First-principles data

CaAu2In2 (space group I4/mmm)
functional: r²SCAN
density of states within about 0.2 eV of the Fermi energy: 0.477 states/eV per atom
directionally averaged bare plasma frequency: 6.606 eV
bare in-plane plasma frequency ωp,ab: 6.690 eV
c-axis Drude plasma frequency: 6.436 eV
direction-averaged ρλ: 10.80 10⁻¹⁶ Ω m²
ρλ perpendicular to the c-axis: 10.28 10⁻¹⁶ Ω m²

Zr4AuAg (space group P4/mmm)
functional: rMS-RPBEl
density of states within about 0.2 eV of the Fermi energy: 0.503 states/eV per atom